Computed values

clean amorphous InGaZnO4 after addition of HF at 7.7 nm⁻², recoil ejection of InF from the surface, kick along the outward normal to the group InF as a whole, which has 3 In-O and 2 In-F bonds to the surface and whose In lies 1.80 Å below the highest atom, 1.16 nm² cell at 0 K; r²SCAN (remark: a learned potential made the glass); mean d_In-O to the surface prior to the kick 2.13 Å; mean d_In-F to the surface prior to the kick 2.25 Å; intragroup In-F bond length before the kick 2.05 Å; Q_Bader(group) before recoil 1.30 e; q_Bader of the kicked In (before the kick) 2.06 e; average QTAIM charge of the F atoms directly bonded to it before the impulse -0.79 e